{"compound": "Ba2SrAsN", "space_group": "Ama2", "method": "r²SCAN", "me* [m_e]": 0.49}
{"compound": "CrCl3", "space_group": "P6_3/mcm, no. 193", "method": "r2SCAN+rVV10", "me* [m_e]": 3.82}
{"compound": "Cs2LiInBi2", "space_group": "Ibam", "method": "r2SCAN+rVV10", "me* [m_e]": 0.51}
{"compound": "beta-MnSe", "method": "r2SCAN+rVV10", "me* [m_e]": 1.21}
{"compound": "MgZnO2", "space_group": "Pna21", "method": "r²SCAN", "me* [m_e]": 0.32}
{"compound": "PtGeS", "space_group": "Pca21", "method": "r²SCAN", "me* [m_e]": 0.27}
{"compound": "Rb2AgSbCl6", "space_group": "Fm-3m", "method": "r2SCAN+rVV10", "me* [m_e]": 0.37}
{"compound": "CdSiO3", "space_group": "R-3, no. 148", "method": "r²SCAN", "me* [m_e]": 0.33}
{"compound": "tetragonal Ag2HgI4", "method": "r²SCAN", "me* [m_e]": 0.31}
{"compound": "In6Te2Se7", "space_group": "Cm, no. 8", "method": "r2SCAN+rVV10", "me* [m_e]": 0.13}
{"compound": "Y2O2(CN2)", "space_group": "P6_3/mmc, no. 194", "method": "r²SCAN", "me* [m_e]": 0.83}
{"compound": "Sr2ZnTeO6", "space_group": "C2/m, no. 12", "method": "r²SCAN", "me* [m_e]": 0.37}
{"compound": "NbHS2", "space_group": "P6_3/mmc, no. 194", "method": "r2SCAN+D4", "me* [m_e]": 0.79}
{"compound": "chalcopyrite ZnGeP2", "space_group": "I-42d", "method": "r²SCAN", "me* [m_e]": 0.41}
{"compound": "CdZnSi2As4", "space_group": "I-4", "method": "r²SCAN", "me* [m_e]": 0.11}
{"compound": "AgCuGa2Se4", "space_group": "I-4", "method": "r²SCAN", "me* [m_e]": 0.10}
{"compound": "Mn3GeS4", "space_group": "Pm-3m, no. 221", "method": "r2SCAN+rVV10", "me* [m_e]": 0.21}
{"compound": "Si7AsH7", "space_group": "P1, no. 1", "method": "r2SCAN+rVV10", "me* [m_e]": 0.49}
{"compound": "Ba2BiScO6", "space_group": "Fm-3m, no. 225", "method": "r²SCAN", "me* [m_e]": 0.56}
{"compound": "Sr3MgGe2O8", "space_group": "P2_1/c, no. 14", "method": "r²SCAN", "me* [m_e]": 0.44}
{"compound": "YHSe", "space_group": "P-6m2", "method": "HSE06 with spin-orbit coupling where it matters", "me* [m_e]": 0.26}
{"compound": "BaGaSbO", "space_group": "Pmn2_1, no. 31", "method": "r²SCAN", "me* [m_e]": 0.17}
{"compound": "antifluorite K2O", "method": "r²SCAN", "me* [m_e]": 0.42}
{"compound": "beta-Cu2HgI4", "method": "r2SCAN+D4", "me* [m_e]": 0.29}
{"compound": "GaGeSe", "space_group": "P-3m1, no. 164", "method": "r2SCAN+rVV10", "me* [m_e]": 0.11}
{"compound": "rock-salt YN", "space_group": "Fm-3m", "method": "r²SCAN", "me* [m_e]": 0.22}
{"compound": "RbBiF4", "space_group": "P4/mmm, no. 123", "method": "r²SCAN", "me* [m_e]": 0.54}
{"compound": "AgScO2", "space_group": "P6_3/mmc, no. 194", "method": "r²SCAN", "me* [m_e]": 0.63}
{"compound": "ordered In0.5Al0.5S", "space_group": "C2/c, no. 15", "method": "r²SCAN", "me* [m_e]": 0.22}
{"compound": "K2AuScI6", "space_group": "P4/mmm, no. 123", "method": "r2SCAN+rVV10", "me* [m_e]": 0.28}
{"compound": "Tl2FeGaSe4", "space_group": "P-4m2, no. 115", "method": "r2SCAN+rVV10", "me* [m_e]": 0.46}
{"compound": "TlCrSnS4", "space_group": "P2/m, no. 10", "method": "r2SCAN+rVV10", "me* [m_e]": 0.82}